DFT results

formula	symmetry	system	functional	remark	surface energy per unit area [J m⁻²]
In2NAs	P3m1	(11-20)-oriented surface, d_slab = 3.9 Å	PET-OMAD-S (machine-learned potential)	-	0.31
Au5CuSn6	P-3m1	(10-10) surface, 11.2 Å film	PBE+D3(BJ)	doubtful: it includes the strain energy of another functional's geometry	1.03
FeB-type TiSi	Pnma	(001) surface, 7.4 Å film	DFT-PBEsol	doubtful: it includes the strain energy of another functional's geometry	2.71
CoNiB2	Amm2	(010)-oriented surface, d_slab = 5.8 Å	DFT (LDA)	doubtful: it includes the strain energy of another functional's geometry	3.37